crystal, symmetry, system, theory, theoretical Eg [eV]
SnPb2S3, "Immm, orthorhombic", -, DFT-HSE06, 0.37
Pd2RhNiMg4Sb4, "I222, orthorhombic", -, HISS, 0.00
bismuth oxytelluride (Bi2O2Te), "I4/mmm, tetragonal", +1% axial strain along [110] at fixed cross-section, DFT-PBEsol, 0.00
Sr3In3Ge2TaO14, "P321, trigonal", -, DD-RSH-CAM, 6.35
MgPbSnSe3, P3m1, -, evGW0@r²SCAN, 0.53
Mn6ZnSn, Pm, at 4 GPa, DFT-PBEsol, 0.00
TaNbO5, Pm, +0.8% biaxial strain in the (001) plane, DFT-HSE06, 2.92
FeY2O4, "I4/mmm, tetragonal", under 2 GPa, BEEF-vdW, 0.00